formula & case & theory & remark & reaction enthalpy ΔH at T = 298 K [eV] \\
\hline
reaction Ir(EtCp)(chd)(g) + 13 HCOOH(g) → Ir(s) + 26 CO(g) + 43/2 H2(g) & chd: 1,3-cyclohexadiene & ωB97M-V with measured sublimation enthalpies & this method missed its lab check & 20.52 \\
reaction Rh(acac)3(g) + 5 AlH(CH3)2(g) → RhAl(s) + 4 AlH2(CH3)(g) + 3 CH2CCHCCH(g) + 3 HCHO(g) + 3 CO(g) + 9 H2(g) & acac: acetylacetonate & ωB97M-V with measured sublimation enthalpies and rev-vdW-DF2's formation energy of the solid & this method missed its lab check & 18.92 \\
reaction Mo((CH3)3CN)2(N(CH3)2)2(g) + 8 CH3OH(g) → Mo(s) + 2 HN(CH3)2(g) + 8 HCHO(g) + N2(g) + 8 CH4(g) & - & ωB97M-V with measured sublimation enthalpies & this method missed its lab check & 1.50 \\
reaction 2 Ni(PF3)4(g) + 1/2 Si2Cl6(g) + 3/2 H2(g) → Ni2Si(s) + 8 PF3(g) + 3 HCl(g) & - & CCSD(T) with measured sublimation enthalpies and rev-vdW-DF2's formation energy of the solid & - & 4.12 \\
the reaction Co(Me-amd)2(g) + AlI3(g) → CoAl(s) + 2 CH3CN(g) + 2 HCN(g) + H2(g) + 3/2 I2(g) + 2 CH4(g) & Me-amd: N,N'-dimethylacetamidinate & ωB97M(2) with measured sublimation enthalpies and rev-vdW-DF2's formation energy of the solid & the same calculation in ωB97M-V missed its lab check & 3.33 \\
reaction 1/2 [RuCl4]2(g) + 2 [AlH(CH3)2]2(g) → Ru(s) + 4 Al(CH3)2Cl(g) + 2 H2(g) & - & ωB97M(2) with measured sublimation enthalpies & the same calculation in ωB97M-V missed its lab check & -5.72 \\
net ALD reaction W(CH$_{3}$)$_{6}$(g) + 4 SiH$_{3}$Cl(g) → WSi$_{2}$(s) + 6 CH$_{3}$(g) + 6 H$_{2}$(g) + 2 SiCl$_{2}$(g) & - & ωB97M-V with measured sublimation enthalpies and rev-vdW-DF2's formation energy of the solid & this method missed its lab check & 7.81 \\
reaction Rh(hfac)(CO)2(g) + 5/4 O2(g) → Rh(s) + CF3CHO(g) + 3/2 CF2O(g) + 1/2 CO2(g) + 3 CO(g) & hfac: hexafluoroacetylacetonate & CCSD(T) with measured sublimation enthalpies & - & -3.62 \\
reaction of gaseous NbBr$_{5}$ with 13/2 SiH$_{3}$Cl(g) to give solid NbSi$_{2}$, 5/4 SiBr$_{4}$(g), 13/4 SiH$_{2}$Cl$_{2}$(g) and 13/2 H$_{2}$(g) & - & CCSD(T) with measured sublimation enthalpies and rev-vdW-DF2's formation energy of the solid & - & -3.47 \\
reaction Ni(EtCp)2(g) + 6 SiH2Cl2(g) → NiSi2(s) + 2 cyclo[C(CCH2)CHCHCHCH](g) + 4 SiHCl3(g) + 7 H2(g) & - & ωB97M-V with measured sublimation enthalpies and rev-vdW-DF2's formation energy of the solid & this method missed its lab check & 3.67 \\
the reaction Ni(PF3)4(g) + SiH2Cl2(g) → NiSi(s) + 4 PF3(g) + 2 HCl(g) & - & ωB97M(2) with measured sublimation enthalpies and rev-vdW-DF2's formation energy of the solid & the same calculation in ωB97M-V missed its lab check & 4.10 \\
reaction 3 IrCp(CO)2(g) + 5 SiH3N(CH3)2(g) → Ir3Si5(s) + 4 CpH(g) + 5 HCN(g) + 6 CO(g) + 31/2 H2(g) & - & CCSD(T) with measured sublimation enthalpies and rev-vdW-DF2's formation energy of the solid & - & 7.54 \\
reaction 3 RhCp(CO)2(g) + 8 SiH2I2(g) → Rh3Si4(s) + 3 CpH(g) + 4 SiI4(g) + 6 CO(g) + 13/2 H2(g) & - & ωB97M-V with measured sublimation enthalpies and rev-vdW-DF2's formation energy of the solid & this method missed its lab check & -4.44 \\
reaction of gaseous TiI4 with 6 SiH2I2(g) to give solid TiSi2, 4 SiI4(g) and 6 H2(g) & - & CCSD(T) with measured sublimation enthalpies and rev-vdW-DF2's formation energy of the solid & - & -0.69 \\
reaction MoCl5(g) + 2 SiHCl3(g) + 9/2 H2(g) → MoSi2(s) + 11 HCl(g) & - & ωB97M-V with measured sublimation enthalpies and rev-vdW-DF2's formation energy of the solid & this method missed its lab check & 2.04 \\
the reaction Pt(CH3)3Cp(g) + 2 SiH3Cl(g) → PtSi(s) + CpH(g) + SiCl2(g) + 3/2 C2H4(g) + 4 H2(g) & - & ωB97M-V with measured sublimation enthalpies and rev-vdW-DF2's formation energy of the solid & this method missed its lab check & -0.60 \\
reaction Co(acac)2(g) + 2 SiH3N(CH3)2(g) → CoSi2(s) + 2 CH3NCH2(g) + 3 C2H2(g) + 4 CO(g) + 8 H2(g) & acac: acetylacetonate & ωB97M-V with measured sublimation enthalpies and rev-vdW-DF2's formation energy of the solid & this method missed its lab check & 11.98 \\
the reaction [RuCl2(CO)3]2(g) + 5/3 Si3H8(g) → Ru2Si3(s) + 2 SiCl2(g) + 6 CO(g) + 20/3 H2(g) & - & ωB97M(2) with measured sublimation enthalpies and rev-vdW-DF2's formation energy of the solid & the same calculation in ωB97M-V missed its lab check & 0.82 \\
the reaction 3 Al(CH3CH(CH2)CH3)3(g) + Cu(P(CH3)3)(acac)(g) → CuAl2(s) + Al(CH3CH(CH2)CH3)2(acac)(g) + 7 CH3C(CH2)CH3(g) + P(CH3)3(g) + 7/2 H2(g) & acac: acetylacetonate & ωB97M-V with measured sublimation enthalpies and rev-vdW-DF2's formation energy of the solid & this method missed its lab check & 1.96 \\
reaction 3 Mo(PF3)6(g) + 4/3 SiH3Cl(g) → Mo3Si(s) + 1/3 SiCl4(g) + 18 PF3(g) + 2 H2(g) & - & ωB97M(2) with measured sublimation enthalpies and rev-vdW-DF2's formation energy of the solid & the same calculation in ωB97M-V missed its lab check & 7.55 \\
reaction 5 AlH3(N(CH3)3)(g) + TiF4(g) → Al3Ti(s) + 2 AlHF2(g) + 5 N(CH3)3(g) + 13/2 H2(g) & - & CCSD(T) with measured sublimation enthalpies and rev-vdW-DF2's formation energy of the solid & - & -0.61 \\